Simulation summary

Within r2SCAN, Pd₅Cd₄Si (P4/mmm) is found to have a formation energy of -0.46 eV/atom.
LuPd₂CdSb₂ (P4̄m2) was studied in r2SCAN, where its formation energy equals -0.74 eV/atom.
Within r2SCAN, MgTaN₂ (R3̄m) is found to have a formation energy of -1.25 eV/atom.
CdZn3O4 (Pmn21) was studied in r²SCAN+rVV10, where its formation energy equals -1.54 eV/atom.
Li2AlGe (Fm-3m) was studied in r2SCAN, where its formation energy equals -0.16 eV/atom.
Within r²SCAN+rVV10, SbPTe₃ (R3m) is found to have a formation energy of 0.05 eV/atom.
Within r²SCAN+rVV10, Sr3Al2As4 (C2/c) is found to have a formation energy of -1.17 eV/atom.
Within PBEsol, CaMgSi (Pnma) is found to have a formation energy of -0.47 eV/atom.